Formula, Symmetry, Method, Density of states within about 0.2 eV of the Fermi energy [states/eV per atom], Mean carrier speed at the Fermi energy [10⁵ m/s], Hill shear modulus [GPa], E_VRH [GPa], Elastic stiffness constant C11 [GPa], Elastic stiffness constant C12 [GPa]
rhombohedral AlC2Zr, R-3m, DFT (PBEsol), 0.580, 4.443, 84.84, 223.6, 382.1, 130.6